Simulation summary

polar Pca2₁ Hf$_{0.5}$Zr$_{0.5}$O$_{2}$ with cation-site fractions of 3.12% La and 3.12% Ta, all stresses relaxed to zero, one SQS model Hf$_{15}$Zr$_{15}$LaTaO$_{64}$, homogeneous (not domain-wall) switching with polar and spacer layers swapped | r²SCAN+rVV10 (remark: not checked against measurements; another path to the same state is lower) | transition-state energy for polarization switching, relative to the initial polar state 82.5 meV per formula unit